Rh3Co4Ru [Cm] by DFT (r2SCAN) -> net spin moment 1.48 Bohr magnetons per atom